1. orthorhombic PdSr₂O₃ (space group #71), (100)-oriented surface, 5.4 Å film: PBE average nearest-neighbour interatomic distance 2.133 Å, distance between the top and bottom atomic planes of the slab 3.654 Å, closest atom–atom distance 2.016 Å
2. orthorhombic magnesium silicon arsenide (MgSiAs₂) (space group #33), (010)-oriented surface, 8.4 Å film: PBE average nearest-neighbour interatomic distance 2.401 Å, distance between the top and bottom atomic planes of the slab 7.230 Å, closest atom–atom distance 2.250 Å
3. zinc-blende InSb (space group F-43m), (110) surface, 11.7 Å film: PBE average nearest-neighbour interatomic distance 2.858 Å, distance between the top and bottom atomic planes of the slab 9.936 Å, closest atom–atom distance 2.839 Å
4. In (space group I4/mmm), (100) surface, 15.4 Å film: r²SCAN average nearest-neighbour interatomic distance 3.228 Å, distance between the top and bottom atomic planes of the slab 13.31 Å, closest atom–atom distance 3.215 Å
5. zinc-blende InP (space group F-43m), (110) surface, 8.3 Å film: PBEsol average nearest-neighbour interatomic distance 2.522 Å, distance between the top and bottom atomic planes of the slab 6.728 Å, closest atom–atom distance 2.512 Å
6. L10 NiCu, (110)-oriented surface, 15.7 Å film: PBEsol average nearest-neighbour interatomic distance 2.447 Å, distance between the top and bottom atomic planes of the slab 13.94 Å, closest atom–atom distance 2.404 Å
7. Nb₄Te₃SSe₄, nanosheet: LDA average nearest-neighbour interatomic distance 2.566 Å, vertical height h between the lowest and highest atoms 3.557 Å, lattice constant a 6.865 Å, average distance from S to its 3 nearest neighbors 2.419 Å, average distance from Te to its 3 nearest neighbors 2.769 Å
8. trigonal CuYTe₂ (space group #156), (11-20)-oriented surface, 6.4 Å film: PBEsol average nearest-neighbour interatomic distance 2.646 Å, distance between the top and bottom atomic planes of the slab 4.673 Å, closest atom–atom distance 2.515 Å
9. MoW₂Te₂SSe₃, nanosheet: PBEsol average nearest-neighbour interatomic distance 2.516 Å, vertical height h between the lowest and highest atoms 3.869 Å, lattice constant a 3.321 Å, b-axis length 17.14 Å, average distance from S to its 3 nearest neighbors 2.394 Å, average distance from Te to its 3 nearest neighbors 2.703 Å
10. hexagonal AlAg (space group #187), (11-20)-oriented surface, 4.5 Å film: PBE average nearest-neighbour interatomic distance 2.658 Å, distance between the top and bottom atomic planes of the slab 2.892 Å, closest atom–atom distance 2.653 Å
11. monoclinic Ge₂STe (space group #8), (010)-oriented surface, 4.0 Å film: PBE average nearest-neighbour interatomic distance 2.530 Å, distance between the top and bottom atomic planes of the slab 2.102 Å, closest atom–atom distance 2.437 Å
12. cubic MgCaGe (space group #216), (110)-oriented surface, 14.4 Å film: PBE average nearest-neighbour interatomic distance 2.870 Å, distance between the top and bottom atomic planes of the slab 12.38 Å, closest atom–atom distance 2.786 Å
13. indium monoarsenide (InAs), (110) surface slab, about 11 Å thick, with Sb for the outermost As: PBEsol average nearest-neighbour interatomic distance 2.642 Å, vertical height h between the lowest and highest atoms 9.604 Å, nearest-neighbour distance from a substitution site to the rest of the slab 2.753 Å
14. orthorhombic W₂SSe₃ (space group #31), nanosheet, 2 layers: r²SCAN+D3(BJ) average nearest-neighbour interatomic distance 2.468 Å, vertical height h between the lowest and highest atoms 9.879 Å, mean interlayer distance 6.496 Å
15. tetragonal GaIn₃Te₄ (space group #121), (100)-oriented surface, 12.3 Å film: LDA average nearest-neighbour interatomic distance 2.829 Å, distance between the top and bottom atomic planes of the slab 11.09 Å, closest atom–atom distance 2.602 Å
16. orthorhombic Al₃P₂As (space group #44), (100)-oriented surface, 7.8 Å film: LDA average nearest-neighbour interatomic distance 2.341 Å, distance between the top and bottom atomic planes of the slab 6.436 Å, closest atom–atom distance 2.314 Å
17. monoclinic InSc₄N₅ (space group #12), (100)-oriented surface, 13.8 Å film: PBEsol average nearest-neighbour interatomic distance 2.123 Å, distance between the top and bottom atomic planes of the slab 12.47 Å, closest atom–atom distance 1.997 Å
18. Cs2Te (space group Pnma), (001) surface, 17.1 Å film: PBEsol average nearest-neighbour interatomic distance 3.675 Å, distance between the top and bottom atomic planes of the slab 15.13 Å, closest atom–atom distance 3.587 Å
19. β-GaSe (space group P63/mmc), sheet, 3 layers: r²SCAN+D3(BJ) average nearest-neighbour interatomic distance 2.444 Å, vertical height h between the lowest and highest atoms 20.94 Å, mean interlayer distance 8.092 Å
20. TaVRu2 (space group P4/mmm), (110) surface, 8.3 Å film: r²SCAN average nearest-neighbour interatomic distance 2.569 Å, distance between the top and bottom atomic planes of the slab 6.396 Å, closest atom–atom distance 2.468 Å
21. 3R-molybdenum(IV) sulfide, nanosheet, 2 layers: PBE+D3(BJ) average nearest-neighbour interatomic distance 2.400 Å, vertical height h between the lowest and highest atoms 9.151 Å, mean interlayer distance 6.018 Å
22. rhombohedral RuCo (space group #166), (11-20)-oriented surface, 7.7 Å film: PBEsol average nearest-neighbour interatomic distance 2.445 Å, distance between the top and bottom atomic planes of the slab 6.236 Å, closest atom–atom distance 2.403 Å
23. Ga4AlAs4Sb (space group Imm2), (100) surface, 8.3 Å film: PBE average nearest-neighbour interatomic distance 2.493 Å, distance between the top and bottom atomic planes of the slab 6.921 Å, closest atom–atom distance 2.447 Å
24. Pt2SSeTe2 (space group P3m1), (11-20) surface, 3.9 Å film: PBEsol average nearest-neighbour interatomic distance 2.434 Å, distance between the top and bottom atomic planes of the slab 2.997 Å, closest atom–atom distance 2.306 Å